Calculations on Cd1 I2 O2 Sn2 [#12] with rVV10 yield a lowest optical phonon at the zone centre (negative if imaginary) of 43.73 cm⁻¹.
With HSE, we obtain for NaSrSb [P63/mmc] a calculated smallest direct gap of 0.264 eV.
Calculations on Rh1 V5 Zn2 [#115] with r²SCAN yield a density of 7.649 g/cm³, a mean distance to the nearest neighbour of 2.422 Å, a lattice constant a of 4.696 Å, a lattice constant c of 4.808 Å and a mean distance from the Zn site to its 12 nearest neighbours of 2.646 Å.
With GFN1-xTB (tight binding), we obtain for C1 Si7 [#6] (at 10 GPa) a volume of 17.4 Å³ per atom.
With rev-vdW-DF2, we obtain for S2 Se4 V2 W1 [#156] a calculated band gap of 0.00 eV.
With r²SCAN, we obtain for La3Pt2AuIn3 [P-62m] (remark: without LO-TO splitting) a highest zone-center phonon frequency of 148 cm⁻¹.
Calculations on C16H10ZnN4O2 [P-1] (-1.2% uniaxial strain along [100]) with RS-DDH yield a calculated smallest direct gap of 4.602 eV.
Calculations on Al8 Cu1 [#139] with r2SCAN+D3(BJ) yield a volume of 15.1 Å³ per atom.
With HSE, we obtain for Hf1 Se8 Si1 Ti1 Zr1 [#82] (remark: doubtful) a calculated band gap of 0.75 eV.
Calculations on Sc4ZrAg [P4/mmm] with MS1 (remark: doubtful: it includes the strain energy of another functional's geometry) yield a formation energy of -0.09 eV per atom.
With PET-OMat-S (machine-learned potential), we obtain for In4NP2As [C2] a bulk modulus of 64 GPa.
Calculations on Ge6 Se3 Sn1 Te4 [#160] with r2SCAN+rVV10 yield a volume of 25.9 Å³ per atom.
Calculations on B1 TaC (+1.6% biaxial strain in the (001) plane) with rVV10 yield a density of states within about 0.2 eV of the Fermi level of 0.329 states/eV per atom, a mean Fermi velocity of 9.254 10⁵ m/s and a mean in-plane stress, positive in tension of 11.67 GPa.
Calculations on O6 Pb2 Sn1 Zr1 [#123] with r²SCAN yield a volume of 14.0 Å³ per atom.
Calculations on Co2 Mg1 [#227] (spins up-up-down-down) with GGA-PBEsol yield a mean distance to the nearest neighbour of 2.517 Å.
With r2SCAN+rVV10, we obtain for Cl2 Cr1 F4 La1 [#139] (spins alternating (110) planes) a largest spin moment on one atom of 2.531 μB and an energy relative to the ferromagnetic start of -1.21 meV per Cr atom.
Calculations on Nb1 V3 [#129] (on the lattice of HfV3) with GGA-PBEsol yield a density of states within about 0.2 eV of the Fermi level of 1.642 states/eV per atom, an elastic constant C11 of 191.9 GPa, an elastic constant C12 of 125.3 GPa, an elastic constant C13 of 156.4 GPa, an elastic constant C33 of 94.52 GPa and an elastic constant C44 of -2.27 GPa.
Calculations on Sn1 Ti2 [#194] (-1.2% biaxial strain in the (10-10) plane) with r2SCAN+SOC yield a density of states within about 0.2 eV of the Fermi level of 0.461 states/eV per atom, an energy relative to the unstrained cell of 4.140 meV/atom and a mean in-plane stress, positive in tension of -3.074 GPa.
With PET-MAD-S 1.6 (machine-learned potential), we obtain for Ge3 La2 Pd1 Rh2 [#38] a lowest optical phonon at the zone centre (negative if imaginary) of 68.26 cm⁻¹.
With r2SCAN+D3(BJ), we obtain for CuSnZn2O4 [Imm2] a density of states within about 0.2 eV of the Fermi level of 0.216 states/eV per atom.
Calculations on Mg2LuWO6 [R3] with vdW-DF-cx yield a density of states within about 0.2 eV of the Fermi level of 0.774 states/eV per atom.
Calculations on La1 Mn1 O6 Sb1 [#149] (-1% biaxial strain in the (0001) plane) with HSE yield a calculated band gap of 4.19 eV.
With r²SCAN, we obtain for Ag2 As2 Ba1 Ca1 [#164] (+0.75% uniaxial strain along [11-20]) an energy relative to the unstrained cell of 0.428 meV/atom and a uniaxial stress, positive in tension of 0.767 GPa.
Calculations on NiSeTe [P213] with r²SCAN yield a density of 7.542 g/cm³, a mean distance to the nearest neighbour of 2.536 Å, a lattice constant a of 6.159 Å and a mean distance from the Te site to its 4 nearest neighbours of 2.624 Å. When NiSeTe (kitkaite, hexagonal, P-3m1) is measured, the density is 7.19 g/cm³.